crystal; space group; case; lab value; functional; remark; result
trigonal Pb2CdS3; P-3m1; -; -; PBEsol; -; lowest Γ-point phonon frequency excluding acoustic modes (imaginary reported as negative) 49.48 cm⁻¹
monoclinic K2CdGeS4; C2; -; -; HSE06; -; lowest Γ-point phonon frequency excluding acoustic modes (imaginary reported as negative) 58.82 cm⁻¹
rhombohedral Sn4SSeTe2; R-3m; -; -; LDA; -; lowest Γ-point phonon frequency excluding acoustic modes (imaginary reported as negative) -37.13 cm⁻¹
MoPt; Amm2; -; -; PBEsol; -; lowest Γ-point phonon frequency excluding acoustic modes (imaginary reported as negative) 117.3 cm⁻¹
chalcopyrite CuInS2; I-42d; -3% biaxial strain in the (001) plane; unstrained CuInS2 (chalcopyrite, I-42d): thermal conductivity 0.037 W/(cm K); PBEsol; -; "lowest Γ-point phonon frequency excluding acoustic modes (imaginary reported as negative) 70.96 cm⁻¹; average lattice thermal conductivity at 300 K 10.57 W m-1 K-1; κ_lat ⊥ c at 300 K 9.809 W m-1 K-1; c-axis phonon thermal conductivity κ_ph at T = 300 K 12.10 W m-1 K-1; mean phonon thermal conductivity κ_ph at 300 K, excluding phonon-isotope scattering 10.64 W m-1 K-1"
orthorhombic Ca3ZnO4; Cmmm; -2.4% strain applied along the [001] axis; -; PBEsol; -; "lowest Γ-point phonon frequency excluding acoustic modes (imaginary reported as negative) -74.27 cm⁻¹; ε_∞ (isotropic average) 4.247; isotropically averaged refractive index n(λ → ∞) 2.061"
BaSrAgBi; F-43m; at 4 GPa; -; GAM; -; lowest Γ-point phonon frequency excluding acoustic modes (imaginary reported as negative) 71.74 cm⁻¹
orthorhombic Na4Au2PBi; Amm2; -; -; PET-OMat-S (machine-learned potential); -; lowest Γ-point phonon frequency excluding acoustic modes (imaginary reported as negative) 30.83 cm⁻¹
hexagonal Ta4GaC2P; P-6m2; -; -; HSE06; -; lowest Γ-point phonon frequency excluding acoustic modes (imaginary reported as negative) 82.15 cm⁻¹
tetragonal ordered Rb2S0.5Se0.5; P4/mmm; -0.5% biaxial strain parallel to (001); -; PET-MAD-S 1.6+D3(BJ) (machine-learned potential); -; lowest Γ-point phonon frequency excluding acoustic modes (imaginary reported as negative) 54.38 cm⁻¹
trigonal KInMo2O8; P-3m1; -; -; PBEsol; -; "lowest Γ-point phonon frequency excluding acoustic modes (imaginary reported as negative) 38.79 cm⁻¹; ε_∞ (isotropic average) 3.102; isotropically averaged refractive index n(λ → ∞) 1.761; n_e − n_o -0.067"
tetragonal ZrNi2Si2; I4/mmm; -; -; PET-OMat-S (machine-learned potential); -; lowest Γ-point phonon frequency excluding acoustic modes (imaginary reported as negative) 162.1 cm⁻¹
tetragonal Lu3FeSb; P4/mmm; using the La3FeSb cell parameters; -; PET-OMat-S (machine-learned potential); -; lowest Γ-point phonon frequency excluding acoustic modes (imaginary reported as negative) -33.63 cm⁻¹
triclinic CrGeF6; P-1; using the CuGeF6 cell parameters; -; MACE-MPA-0 (machine-learned potential); -; lowest Γ-point phonon frequency excluding acoustic modes (imaginary reported as negative) 97.46 cm⁻¹
VPt; P4/mmm; +2% biaxial strain in the (001) plane, other dimensions held; -; HSE12s+SOC; -; lowest Γ-point phonon frequency excluding acoustic modes (imaginary reported as negative) 166.4 cm⁻¹
tetragonal HfZr2Pd; P4/mmm; -; -; BEEF-vdW; -; lowest Γ-point phonon frequency excluding acoustic modes (imaginary reported as negative) 90.55 cm⁻¹
tetragonal HfZrZnIn; I4/mmm; external pressure of 10 GPa; -; PET-MAD-S 1.6 (machine-learned potential); -; lowest Γ-point phonon frequency excluding acoustic modes (imaginary reported as negative) 99.89 cm⁻¹
rhombohedral PtHgF6; R-3; -; -; PBEsol; -; "lowest Γ-point phonon frequency excluding acoustic modes (imaginary reported as negative) 98.98 cm⁻¹; ε_∞ (isotropic average) 3.789; isotropically averaged refractive index n(λ → ∞) 1.946; n_e − n_o 0.087"
cubic K2TiTeO6; Fm-3m; using the K2HfTeO6 cell parameters; -; r2SCAN; doubtful: two programs disagree under PBEsol; lowest Γ-point phonon frequency excluding acoustic modes (imaginary reported as negative) 40.76 cm⁻¹
orthorhombic Ca2IrRhN2; Pmmm; using the Sr2IrRhN2 cell parameters; -; vdW-DF; -; lowest Γ-point phonon frequency excluding acoustic modes (imaginary reported as negative) 50.58 cm⁻¹
TiNb2C2; Immm; -; -; MACE-MPA-0 (machine-learned potential); -; lowest Γ-point phonon frequency excluding acoustic modes (imaginary reported as negative) 181.2 cm⁻¹
monoclinic LaAlSeS; Pm; -; -; PBEsol; -; lowest Γ-point phonon frequency excluding acoustic modes (imaginary reported as negative) 114.1 cm⁻¹
tetragonal Zn2GaPN4; I-4; +2% biaxial strain parallel to (001); -; PET-MAD-S 1.6 (machine-learned potential); -; lowest Γ-point phonon frequency excluding acoustic modes (imaginary reported as negative) 175.0 cm⁻¹
trigonal Rb2LiIrBr6; P-3m1; +2.4% biaxial strain parallel to (11-20); -; PBEsol; -; "lowest Γ-point phonon frequency excluding acoustic modes (imaginary reported as negative) 18.17 cm⁻¹; ε_∞ (isotropic average) 3.468; isotropically averaged refractive index n(λ → ∞) 1.862"
monoclinic K2Na2SiO4; C2/m; -; -; PBEsol; -; lowest Γ-point phonon frequency excluding acoustic modes (imaginary reported as negative) -293.7 cm⁻¹
tetragonal Pb4SnS3Se2; I4mm; -; -; PET-OMAD-S (machine-learned potential); -; lowest Γ-point phonon frequency excluding acoustic modes (imaginary reported as negative) 21.51 cm⁻¹
tetragonal MgGe2S2Se; I4/mmm; -; -; PET-OMAD-S (machine-learned potential); -; lowest Γ-point phonon frequency excluding acoustic modes (imaginary reported as negative) -86.74 cm⁻¹
Mg2CuN2; C2/m; -; -; r2SCAN; -; lowest Γ-point phonon frequency excluding acoustic modes (imaginary reported as negative) 120.9 cm⁻¹
3R-GaSe; -; -1% strain applied along the [1-100] axis; -; SevenNet-l3i5+D3(BJ) (machine-learned potential); -; lowest Γ-point phonon frequency excluding acoustic modes (imaginary reported as negative) 46.15 cm⁻¹
GaCl2Br; C2/m; at 4.5 GPa; -; HSE06+D3; -; lowest Γ-point phonon frequency excluding acoustic modes (imaginary reported as negative) -25.80 cm⁻¹
orthorhombic InGa3Al2P6; Pmm2; -; -; r2SCAN; -; "lowest Γ-point phonon frequency excluding acoustic modes (imaginary reported as negative) 66.86 cm⁻¹; average lattice thermal conductivity at 300 K 31.90 W m-1 K-1; mean phonon thermal conductivity κ_ph at 300 K, excluding phonon-isotope scattering 32.46 W m-1 K-1"
cubic CaGa2O4; Fd-3m; -; -; GFN1-xTB (tight binding); -; lowest Γ-point phonon frequency excluding acoustic modes (imaginary reported as negative) 80.84 cm⁻¹